{"compound": "parallel bilayer of PtS2 sliding from AbC AbC to AbC BcA stacking", "system": "sites lettered from the bottom, anions in capitals", "method": "r2SCAN+rVV10", "remark": "not checked against measurements", "interlayer binding energy (in AbC AbC stacking) [meV/Å²]": 20.11, "sliding barrier (out of AbC AbC stacking) [meV per unit cell]": 32.67, "sliding barrier per area (out of AbC AbC stacking) [meV/Å²]": 3.032, "sliding barrier (out of AbC BcA stacking) [meV per unit cell]": 12.24, "peak interlayer shear stress (out of AbC AbC stacking) [MPa]": 749}
{"compound": "*MoOCl → *MoCl + *O over Mo(111)", "method": "harmonic transition-state theory on RPBE//rev-vdW-DF2", "log10 k_f(200 °C) in s⁻¹": 5.3, "log10 k_f(300 °C) in s⁻¹": 6.7, "log10 k_f(400 °C) in s⁻¹": 7.6, "log10 of the reverse rate constant in s⁻¹ at 300 °C, per site at unit coverages": 8.3}
{"compound": "gas-phase protolysis CoCp2 + HCOOH → Co(HCOO)Cp + CpH", "method": "ωB97X-D3(BJ)", "R_Co–C (reacting bond in reactant 1) [Å]": 2.08, "Mayer bond order (MBO) of the reactive Co–C bond in the first reactant": 2.18, "first reactant's Hirshfeld charge on cobalt [e]": 0.12, "d(H–O) of the reacting bond in the second reactant [Å]": 0.97, "BO_Mayer(H–O) of the reacting bond in reactant 2": 0.95}
{"compound": "GaN(10-10) with one OH on each top Ga and one H on each top N, with adsorbed SiCl4", "system": "coverage 1.01 per nm², intact", "method": "ωB97M-V//r2SCAN+rVV10", "remark": "not checked against measurements; at best metastable, as a reacted form is lower in r2SCAN+rVV10", "E_slab+ads − E_slab − E_ads,free [eV]": -0.84}
{"compound": "In3AlAs4", "space_group": "P-43m, No. 215", "system": "Ni interstitial, an ordered alloy", "method": "HSE06", "shortest Ni–As separation, defect charge +1 [Å]": 2.38, "shortest Ni–As separation, defect charge 0 [Å]": 2.40}
{"compound": "dimerized Si(100)-(2×1) slab with one Si–NH2 and one Si–H bond per dimer (all Si–NH2 on the same side of the row)", "system": "band of the Hf-Cl stretch of Cl bonded to Hf (mixed with the motion of the slab's own bonds; the lower in wavenumber of 2 such; one mode per cell) at the reacting site after the step N-H* + HfCl4 → N-HfCl3* + HCl, 1.2 nm² cell", "method": "PBEsol", "remark": "not checked against measurements; the product may have lower forms; less sure, as it couples to atoms that were held", "integrated IR absorption intensity per cell, polarised along the surface normal [km/mol]": 0.3}
{"compound": "ferroelectric Pca2_1 Hf0.5Zr0.5O2(001) film sandwiched between W(110) electrodes under short-circuit conditions", "system": "8 cation planes thick, ordered alloy, bcc W strained to fit the film, abrupt single-domain model, polarization counted from cubic fluorite, with 1 O added for each outermost cation at its top interface, polarized toward the top interface", "method": "RPBE on r2SCAN+rVV10 geometries", "remark": "not checked against measurements; includes any change in the interface's reconstruction", "ΔE vs. stoichiometric interface (ref. O2, 0 K, no correction) [eV per O added]": -3.20}
{"compound": "H2 adsorbed on Si-terminated CoSi2(111)", "method": "rev-vdW-DF2", "change in zero-point energy upon adsorption [eV]": 0.03, "q_ads (Bader) [e]": -0.01, "ΔΦ_ads at an area of 1.12 nm² per adsorbate [eV]": -0.01, "highest harmonic vibrational frequency of the adsorbate [cm-1]": 4272}
{"compound": "ionizing electron–Mo(C2H4)(CO)2 collision producing Mo(C2H4)(CO) + CO⁺ + 2e in the gas phase", "method": "PBE0-D3(BJ)//ωB97X-D3(BJ)", "remark": "not checked against measurements; a ground state's spin is unsure", "E_th (thermochemical, 0 K) [eV]": 16.18}
{"compound": "rhombohedral BaTiO3", "system": "Cu interstitial", "method": "HSE06", "remark": "a lower state may be missing; less sure for a partly filled d or f shell; the host's gap is unsure; this method missed its lab check", "trap level E_t − E_v (3+/2+) [eV]": 1.24, "trap depth E_c − E_t (3+/2+) [eV]": 3.05, "trap level E_t − E_v (2+/1+) [eV]": 2.68, "trap depth E_c − E_t (2+/1+) [eV]": 1.61}
{"compound": "single hydrogen atom at an oxygen vacancy site in amorphous In-Ga-Zn oxide, cation ratio In:Ga:Zn = 2:1:2", "system": "charge 0, with H bonded to Ga at 1.68 Å, Ga at 1.89 Å, and 2.56 Å from the nearest O", "method": "r2SCAN", "remark": "a learned potential made the glass", "Bader atomic charge of H [e]": -0.46}
{"compound": "reaction Ta(N(CH3)2)4N* → Ta(N(CH3)2)3N* + N(CH3)2* on N-terminated ε-TaN(10-11)", "method": "harmonic transition-state theory on RPBE//rev-vdW-DF2", "remark": "no saddle, as the path falls straight to the products", "log10 k_f(200 °C) in s⁻¹": 13.0, "log10 k_f(300 °C) in s⁻¹": 13.1, "log10 k_f(400 °C) in s⁻¹": 13.1, "log10 of the reverse rate constant in s⁻¹ at 300 °C, per site at unit coverages": -10.6}
{"compound": "gas-phase reaction Mn(guan)2 → Mn(guan) + guan", "system": "guan: N,N'-diisopropyl-2-dimethylamidoguanidinato", "method": "ωB97M(2)//PBE0-D3(BJ)", "remark": "not checked against measurements", "BDE at 298 K [kJ/mol]": 386.0}
{"compound": "a-SiO2 with an OH site density of 4.1 sites/nm²", "system": "reaction O-H* + HfCl4 → O-HfCl3* + HCl at a full inhibitor layer of trimethoxy(phenyl)silane (bound by SiPh(OMe)3 + H* → SiC8H11O2* + CH4O; 2.1 per nm²), less one molecule per cell,, 1.45 nm² cell, gas at 10 Pa", "method": "transition-state theory on optB88-vdW//r2SCAN+rVV10", "remark": "not checked against measurements; one patch of a glass that a learned potential made; the reference layer relaxed to a lower form; the slab has a lower form; with estimated vibrations", "log10 of the net rate per site in s⁻¹ at 150 °C, ignoring competing reactions": 4.1, "log10 of the net rate per site in s⁻¹ at 250 °C, ignoring competing reactions": 4.1, "log10 of the net rate per site in s⁻¹ at 350 °C, ignoring competing reactions": 4.1}
{"compound": "RhO(MeCp) adsorbed on Rh(111)", "method": "RPBE//rev-vdW-DF2", "remark": "the same calculation in rev-vdW-DF2 missed its lab check", "formation energy referenced to solid Rh and gas-phase CH4, H2O and H2 [eV]": 7.83}
{"compound": "amorphous oxide with a metal composition of In:Ga:Zn = 4:1:1", "system": "O atom (bonded to 4 In; 2.67 Å from the defect) at an O vacancy holding two H (charge 0; as two H on metals; the missing O was bonded to 3 In and 1 Ga; nearest metals In at 2.2 Å, In at 2.2 Å, In at 2.2 Å, Ga at 2.3 Å and In at 3.1 Å)", "method": "r2SCAN", "remark": "not checked against measurements; a learned potential made the glass; with the core hole its sign may differ", "initial-state O 1s core-level binding energy shift relative to the O average in the defect-free film [eV]": 0.30, "initial-state O 1s core-level shift (CLS) from the same atom's binding energy in the pristine structure [eV]": 0.18}
{"compound": "a-InGaZnO4 (cooling rate 270 K/ps)", "system": "Ga atom (bonded to 4 O; 3.32 Å from the defect) at an O vacancy holding two H (charge +2; as one H on metal and a hydroxyl; the missing O was bonded to 3 Zn; nearest metals Zn at 1.8 Å, Zn at 2.2 Å, Zn at 2.5 Å, Zn at 3.2 Å and In at 3.7 Å)", "method": "LAK on r2SCAN geometries", "remark": "such values missed their lab check; a learned potential made the glass", "⁷¹Ga quadrupole coupling constant (C_Q) [MHz]": 15.8}
{"compound": "vacancy of oxygen at the 180-degree domain wall on (010) in polar orthorhombic (Pca21) HfO2", "system": "with the tetragonal pattern reversed and the polar layers in register, which is locally Pbca, charge +2, defect at (0.25, 0.25, 0.25) of the non-polar parent's cell, 4-fold O site, one defect per 53 Å² of wall", "method": "r2SCAN on r2SCAN+rVV10 geometries", "remark": "not checked against measurements; uncorrected for its images' field, which can attract the wall", "defect energy offset between the two domains, magnitude [eV]": 0.000}
{"compound": "tetragonal (P42/nmc) ZrO2 with La on 12.5% of the cation sites and Ta on 12.5% of the cation sites", "system": "stress-free, one quasi-random Zr24La4Ta4O64 cell", "method": "r2SCAN", "remark": "not checked against measurements", "smallest pseudocubic lattice constant [Å]": 5.172, "second-longest pseudocubic lattice parameter [Å]": 5.182, "largest of the three pseudocubic cell lengths [Å]": 5.265}
{"compound": "gaseous OsI4", "system": "name: osmium tetraiodide", "method": "B2GP-PLYP-D3(BJ)//ωB97X-D3(BJ)", "electronic energy of the S = 2 state with respect to the S = 0 state [eV]": 0.48, "ΔE_elec(triplet − singlet) [eV]": 0.42}
{"compound": "aqueous Si-Si bond oxidation by H2O2 with added HF in the Si(SiH3)(OH)2-SiH3 cluster used to model silicon", "system": "3 further explicit waters, etchant at 1 mol/L, its parts already together, multistep oxidation", "method": "ωB97M-V/C-PCM//B3LYP-D4", "remark": "this method missed its lab check", "maximum Gibbs energy rise from the reactants or any minimum to a later transition state at 25 °C [kJ/mol]": 93.6, "log10 of the pseudo-first-order Eyring rate constant per bond in s⁻¹ at 25 °C and 1 mol/L preassociated etchant": -3.6}
{"compound": "gas-phase reaction ZrPh(OMe)3 → Zr(OMe)3 + Ph", "method": "a collision-limit estimate on CCSD(T)//PBE0-D3(BJ)", "remark": "not checked against measurements", "log10 of the upper-bound first-order rate constant (s⁻¹) in the high-pressure limit at 200 °C": -18.4, "log10 of the upper-bound first-order rate constant (s⁻¹) in the high-pressure limit at 300 °C": -11.7, "log10 of the upper-bound first-order rate constant (s⁻¹) in the high-pressure limit at 400 °C": -7.1}
{"compound": "indium zinc oxide (amorphous, 1 In per 1 Zn)", "system": "In atom (bonded to 5 O; 2.73 Å from the defect) at an O vacancy (charge 0; the missing O was bonded to 3 In and 1 Zn; nearest metals Zn at 1.9 Å, In at 2.1 Å, In at 2.2 Å, In at 2.7 Å and Zn at 3.3 Å)", "method": "r2SCAN", "remark": "not checked against measurements; a learned potential made the glass; the structure isn't a minimum in HSE06; it may ionize in a larger cell; with the core hole its sign may differ", "initial-state In 1s core-level binding energy shift relative to the In average in the defect-free film [eV]": 0.64, "initial-state In 1s core-level shift (CLS) from the same atom's binding energy in the pristine structure [eV]": 0.27}
{"compound": "c-BAs", "system": "N-on-As substitution, neutral, 1e20 defects/cm³", "method": "r2SCAN + T-matrix and Boltzmann transport", "remark": "this method missed its lab check", "average inverse relaxation time for phonon-defect scattering at 1.5 THz [ns⁻¹]": 0.15, "average inverse relaxation time for phonon-defect scattering at 2 THz [ns⁻¹]": 0.45, "average inverse relaxation time for phonon-defect scattering at 3 THz [ns⁻¹]": 2.0, "average inverse relaxation time for phonon-defect scattering at 4 THz [ns⁻¹]": 8.1, "average inverse relaxation time for phonon-defect scattering at 6 THz [ns⁻¹]": 49, "average inverse relaxation time for phonon-defect scattering at 8 THz [ns⁻¹]": 72}